ordered Mg0.25Cd0.5Zn0.25Te0.9375S0.0625 [P1, #1] by HSEsol => E_f -0.68 eV/atom
Li4Sr3Ge2N6 [C2/m, #12] by DFT (r2SCAN) => E_f -0.73 eV/atom
NiAs-type ZrTe by r2SCAN+rVV10 => E_f -0.99 eV/atom
Cu7RuV8O32 [P1, #1] by HSE06+D3 => E_f -1.45 eV/atom